Simulation summary

* tetragonal (P42/nmc) HfO2 with Zr on 25% of the cation sites, with the dopants filling adjacent cation planes in turn, normal to the polar phase's c axis, stress-free, Hf24Zr8O64 cell: HSE06 on r2SCAN+rVV10 geometries (remark: not checked against measurements) highest filled level relative to the polar Pca21 phase's (aligned at the anions) -0.19 eV, lowest empty level relative to the polar Pca21 phase's (aligned at the anions) 0.20 eV
* Ge-doped monoclinic ZrO2 (P21/c) with 3.12% of cation sites doped and uncompensated O vacancies on 1.56% of O sites, relaxed lattice parameters and positions (zero stress), one Zr31GeO63 SQS, no configurational averaging: HSE06 on r2SCAN+rVV10 geometries (remark: not checked against measurements) highest filled level relative to the polar Pca21 phase's (aligned at the anions) 0.09 eV, lowest empty level relative to the polar Pca21 phase's (aligned at the anions) -0.10 eV
* antipolar orthorhombic (Pbca) ZrO2 with Ga on 12.5% of the cation sites and Ta on 12.5% of the cation sites, stress-free, one quasi-random Zr24Ga4Ta4O64 cell: HSE06 on r2SCAN+rVV10 geometries (remark: not checked against measurements) highest filled level relative to the polar Pca21 phase's (aligned at the anions) -0.10 eV, lowest empty level relative to the polar Pca21 phase's (aligned at the anions) -0.17 eV
* antipolar Pbca HfO2 co-doped with 12.5% Y on the cation sublattice and 6.25% F on the anion sublattice, relaxed lattice parameters and positions (zero stress), one Hf28Y4O60F4 SQS, no configurational averaging: HSE06 on r2SCAN+rVV10 geometries (remark: not checked against measurements) highest filled level relative to the polar Pca21 phase's (aligned at the anions) -0.07 eV, lowest empty level relative to the polar Pca21 phase's (aligned at the anions) -0.12 eV
* Gd-Nb co-doped m-Hf0.5Zr0.5O2 (P21/c), 12.5 cat% Gd and 12.5 cat% Nb, relaxed lattice parameters and positions (zero stress), one Hf12Zr12Gd4Nb4O64 SQS, no configurational averaging: HSE06 on r2SCAN+rVV10 geometries (remark: not checked against measurements; 4f levels left out) highest filled level relative to the polar Pca21 phase's (aligned at the anions) -0.02 eV, lowest empty level relative to the polar Pca21 phase's (aligned at the anions) -0.18 eV
* non-polar orthorhombic (Pbcn) HfO2 with Ca on 6.25% of the cation sites and Mo on 6.25% of the cation sites, stress-free, one quasi-random Hf28Ca2Mo2O64 cell: HSE06 on r2SCAN+rVV10 geometries (remark: not checked against measurements) highest filled level relative to the polar Pca21 phase's (aligned at the anions) -0.27 eV, lowest empty level relative to the polar Pca21 phase's (aligned at the anions) 0.15 eV
* tetragonal Hf0.5Zr0.5O2:Y,Ta (P42/nmc, 12.5% Y and 12.5% Ta relative to all cations), relaxed lattice parameters and positions (zero stress), one Hf12Zr12Y4Ta4O64 SQS, no configurational averaging: HSE06 on r2SCAN+rVV10 geometries (remark: not checked against measurements) highest filled level relative to the polar Pca21 phase's (aligned at the anions) -0.11 eV, lowest empty level relative to the polar Pca21 phase's (aligned at the anions) 0.13 eV
* P42/nmc tetragonal ZrO2 containing 25% cerium on the metal sites, relaxed lattice parameters and positions (zero stress), one Zr24Ce8O64 SQS, no configurational averaging: HSE06 on r2SCAN+rVV10 geometries (remark: not checked against measurements; the polar phase is strongly distorted) highest filled level relative to the polar Pca21 phase's (aligned at the anions) -0.15 eV, lowest empty level relative to the polar Pca21 phase's (aligned at the anions) 0.04 eV
* antipolar orthorhombic (Pbca) Hf0.75Zr0.25O2, stress-free, one quasi-random Hf24Zr8O64 cell: HSE06 on r2SCAN+rVV10 geometries (remark: not checked against measurements) highest filled level relative to the polar Pca21 phase's (aligned at the anions) -0.12 eV, lowest empty level relative to the polar Pca21 phase's (aligned at the anions) -0.18 eV
* Ca-substituted m-phase ZrO2 (P21/c) with a Ca cation fraction of 9.38% and a compensating O-vacancy fraction of 4.69%, relaxed lattice parameters and positions (zero stress), one Zr29Ca3O61 SQS, no configurational averaging: HSE06 on r2SCAN+rVV10 geometries (remark: not checked against measurements; the polar phase is strongly distorted) highest filled level relative to the polar Pca21 phase's (aligned at the anions) -0.06 eV, lowest empty level relative to the polar Pca21 phase's (aligned at the anions) 0.07 eV
* HfO2 (Pbcn, SG 60) with indium at 18.8% of cation sites, charge neutrality being kept by oxygen vacancies at 4.69% of oxygen sites, relaxed lattice parameters and positions (zero stress), one Hf26In6O61 SQS, no configurational averaging: HSE06 on r2SCAN+rVV10 geometries (remark: not checked against measurements) highest filled level relative to the polar Pca21 phase's (aligned at the anions) -0.30 eV, lowest empty level relative to the polar Pca21 phase's (aligned at the anions) -0.32 eV
* Gd-substituted m-phase ZrO2 (P21/c) with a Gd cation fraction of 12.5% and a compensating O-vacancy fraction of 3.12%, relaxed lattice parameters and positions (zero stress), one Zr28Gd4O62 SQS, no configurational averaging: HSE06 on r2SCAN+rVV10 geometries (remark: not checked against measurements; a more distorted form of the stress-free polar phase is lower; 4f levels left out) highest filled level relative to the polar Pca21 phase's (aligned at the anions) -0.05 eV, lowest empty level relative to the polar Pca21 phase's (aligned at the anions) 0.03 eV
* Al-Nb co-doped m-ZrO2 (P21/c), 12.5 cat% Al and 12.5 cat% Nb, relaxed lattice parameters and positions (zero stress), one Zr24Al4Nb4O64 SQS, no configurational averaging: HSE06 on r2SCAN+rVV10 geometries (remark: not checked against measurements) highest filled level relative to the polar Pca21 phase's (aligned at the anions) 0.02 eV, lowest empty level relative to the polar Pca21 phase's (aligned at the anions) -0.17 eV
* P42/nmc-phase HfO2 whose cation sites are 6.25% La and whose anion sites are 3.12% F, relaxed lattice parameters and positions (zero stress), one Hf30La2O62F2 SQS, no configurational averaging: HSE06 on r2SCAN+rVV10 geometries (remark: not checked against measurements) highest filled level relative to the polar Pca21 phase's (aligned at the anions) -0.16 eV, lowest empty level relative to the polar Pca21 phase's (aligned at the anions) 0.07 eV
* (Y, Sc)-codoped ZrO2 in the antipolar Pbca structure (6.25% and 6.25% cation substitution, respectively, with compensating vacancies at 3.12% of O sites), relaxed lattice parameters and positions (zero stress), one Zr28Y2Sc2O62 SQS, no configurational averaging: HSE06 on r2SCAN+rVV10 geometries (remark: not checked against measurements; a more distorted form of the stress-free polar phase is lower) highest filled level relative to the polar Pca21 phase's (aligned at the anions) -0.10 eV, lowest empty level relative to the polar Pca21 phase's (aligned at the anions) -0.06 eV
* Ti-doped orthorhombic Pbcn HfO2 with 9.38% of cation sites doped, relaxed lattice parameters and positions (zero stress), one Hf29Ti3O64 SQS, no configurational averaging: HSE06 on r2SCAN+rVV10 geometries (remark: not checked against measurements) highest filled level relative to the polar Pca21 phase's (aligned at the anions) -0.37 eV, lowest empty level relative to the polar Pca21 phase's (aligned at the anions) 0.24 eV
* t-phase Hf0.5Zr0.5O2 (P42/nmc) with 3.12% Be (cation-site basis) and 1.56% compensating O vacancies (O-site basis), relaxed lattice parameters and positions (zero stress), one Zr16Hf15BeO63 SQS, no configurational averaging: HSE06 on r2SCAN+rVV10 geometries (remark: not checked against measurements) highest filled level relative to the polar Pca21 phase's (aligned at the anions) -0.08 eV, lowest empty level relative to the polar Pca21 phase's (aligned at the anions) 0.20 eV
* Lu-Nb co-doped m-ZrO2 (P21/c), 12.5 cat% Lu and 12.5 cat% Nb, relaxed lattice parameters and positions (zero stress), one Zr24Lu4Nb4O64 SQS, no configurational averaging: HSE06 on r2SCAN+rVV10 geometries (remark: not checked against measurements) highest filled level relative to the polar Pca21 phase's (aligned at the anions) -0.02 eV, lowest empty level relative to the polar Pca21 phase's (aligned at the anions) -0.22 eV
* monoclinic (P21/c) Hf0.5Zr0.5O2 with La on 3.12% of the cation sites, Ga on 3.12% of the cation sites and compensating vacancies on 1.56% of the O sites, stress-free, one quasi-random Hf15Zr15LaGaO63 cell: HSE06 on r2SCAN+rVV10 geometries (remark: not checked against measurements) highest filled level relative to the polar Pca21 phase's (aligned at the anions) 0.06 eV, lowest empty level relative to the polar Pca21 phase's (aligned at the anions) -0.04 eV
* Er-substituted m-phase ZrO2 (P21/c) with an Er cation fraction of 12.5% and a compensating O-vacancy fraction of 3.12%, relaxed lattice parameters and positions (zero stress), one Zr28Er4O62 SQS, no configurational averaging: HSE06 on r2SCAN+rVV10 geometries (remark: not checked against measurements; a more distorted form of the stress-free polar phase is lower; 4f levels left out) highest filled level relative to the polar Pca21 phase's (aligned at the anions) -0.05 eV, lowest empty level relative to the polar Pca21 phase's (aligned at the anions) 0.06 eV
* antipolar Pbca-HfO2 with 12.5% of the host cations replaced by indium and 3.12% of the oxygen sites left vacant to compensate, relaxed lattice parameters and positions (zero stress), one Hf28In4O62 SQS, no configurational averaging: HSE06 on r2SCAN+rVV10 geometries (remark: not checked against measurements) highest filled level relative to the polar Pca21 phase's (aligned at the anions) -0.07 eV, lowest empty level relative to the polar Pca21 phase's (aligned at the anions) 0.07 eV
* antipolar orthorhombic (Pbca) ZrO2 with La on 12.5% of the cation sites, Ce on 6.25% of the cation sites and compensating vacancies on 3.12% of the O sites, stress-free, one quasi-random Zr26La4Ce2O62 cell: HSE06 on r2SCAN+rVV10 geometries (remark: not checked against measurements; the polar phase is strongly distorted; the antipolar phase is strongly distorted) highest filled level relative to the polar Pca21 phase's (aligned at the anions) -0.07 eV, lowest empty level relative to the polar Pca21 phase's (aligned at the anions) 0.03 eV
* Y-Nb co-doped m-HfO2 (P21/c), 6.25 cat% Y and 6.25 cat% Nb, relaxed lattice parameters and positions (zero stress), one Hf28Y2Nb2O64 SQS, no configurational averaging: HSE06 on r2SCAN+rVV10 geometries (remark: not checked against measurements) highest filled level relative to the polar Pca21 phase's (aligned at the anions) 0.02 eV, lowest empty level relative to the polar Pca21 phase's (aligned at the anions) -0.08 eV
* La,Nb co-doped antipolar orthorhombic Pbca HfO2 with 6.25% La and 6.25% Nb on the cation sites, relaxed lattice parameters and positions (zero stress), one Hf28La2Nb2O64 SQS, no configurational averaging: HSE06 on r2SCAN+rVV10 geometries (remark: not checked against measurements) highest filled level relative to the polar Pca21 phase's (aligned at the anions) -0.02 eV, lowest empty level relative to the polar Pca21 phase's (aligned at the anions) -0.07 eV